{"formula": "RbMgCrCl6", "sg": "P312", "xc": "DFT (r2SCAN)", "formation energy [eV per atom]": -1.9}
{"formula": "Sc2SbS", "sg": "R-3m", "xc": "DFT (r2SCAN)", "formation energy [eV per atom]": -1.6}
{"formula": "Pb2CuO2Cl2", "sg": "I4/mmm", "xc": "GAM", "remark": "doubtful: it includes the strain energy of another functional's geometry", "formation energy [eV per atom]": -0.8}
{"formula": "lead manganese tungstate", "sg": "Fm-3m", "xc": "WC", "remark": "doubtful: it includes the strain energy of another functional's geometry", "formation energy [eV per atom]": -1.6}
{"formula": "CaZn2Si2", "sg": "I4/mmm", "xc": "hybrid DFT (HSE06)", "remark": "doubtful: it includes the strain energy of another functional's geometry", "formation energy [eV per atom]": -0.3}
{"formula": "AlGaIn6N6P2", "sg": "Cm", "xc": "SevenNet-0 (machine-learned potential)", "formation energy [eV per atom]": 0.0}
{"formula": "Y2SeH4", "sg": "R-3m", "xc": "MACE-MPA-0 (machine-learned potential)", "formation energy [eV per atom]": -1.0}
{"formula": "La3LuIn4", "sg": "P4/mmm", "xc": "PET-OMat-S (machine-learned potential)", "formation energy [eV per atom]": -0.5}